DFT results

Calculations on BeSeO4 (P3121) with HSE06 yield a computed least direct gap of 6.40 eV and a computed band gap with spin-orbit coupling of 6.27 eV. With r²SCAN, we obtain for aluminium arsenate (AlAsO$_4$) (I-4) a computed least direct gap of 5.36 eV. Calculations on Be$_4$AlAsSe$_4$ (Cmc2$_1$) with HSE06 yield a computed least direct gap of 3.66 eV, a computed band gap with spin-orbit coupling of 3.31 eV, a density of 4.14 g/cm³ and an energy above competing phases of 45 meV/atom. With HSE06, we obtain for GeSi$_8$As$_7$ (P2/m) a computed least direct gap of 1.91 eV.